Computed values

Task: estimate the r2SCAN-D4//ωB97X-D3(BJ) result for the gas-phase dissociative ionization e⁻ + Sb(SiMe3) → Sb⁺ + SiMe3 + 2 e⁻ (remark: not checked against measurements; an atom's spin-orbit lowering may be too small).
Answer: thermochemical threshold energy at 0 K 11.13 eV

Task: estimate the r2SCAN+rVV10 result for an inhibitor layer of 1-octanethiol (bound by OctSH → C8H17S* + ½ H2) on bare (111) face of copper (1.48 nm² cell) (remark: this method missed its lab check on layers' densities and losses).
Answer: reaction energy per added molecule (from 0 to 0.7 per nm²) -2.06 eV, reaction energy per added molecule (from 0.7 to 1.3 per nm²) -2.13 eV, reaction energy per added molecule (from 1.3 to 2 per nm²) -2.07 eV, reaction energy per added molecule (from 2 to 2.7 per nm²) -1.35 eV, reaction energy per added molecule (from 2.7 to 3.4 per nm²) -1.88 eV and reaction energy per added molecule (from 3.4 to 4 per nm²) -2.20 eV